Calculated properties

formula & symmetry & case & functional & remark & result \\
\hline
BiGa2SbO8 & Immm, No. 71 & - & HISS+SOC & - & V/N 10.9 Å^3/atom \\
AuCs5O2Se & P4/mmm, No. 123 & - & LAK & - & V/N 38.7 Å^3/atom \\
GeSn & Pmna, No. 53 & in the unit cell of SiSn & HSE06 & - & computed bandgap 0.00 eV \\
InCdTlI3Br3 & P1, No. 1 & - & PBEsol & - & electron band mass 0.69 m₀ \\
Cd2Mg2S3Te & Cmmm, No. 65 & - & PET-OMat-S (machine-learned potential) & - & wavenumber of the lowest-lying optical phonon at the Brillouin zone centre (negative if imaginary) -42.29 cm⁻¹ \\
Mg5SrTe6 & C2/m, No. 12 & - & PBEsol & without LO-TO splitting & top zone-centre optical mode 268 cm⁻¹ \\
AgYS2 & P-42_1m, No. 113 & in the unit cell of YAgSe2 & r²SCAN & - & computed smallest direct gap 1.634 eV \\
W2GeC & P6_3/mmc, No. 194 & - & optB88-vdW & - & wavenumber of the lowest-lying optical phonon at the Brillouin zone centre (negative if imaginary) 52.92 cm⁻¹ \\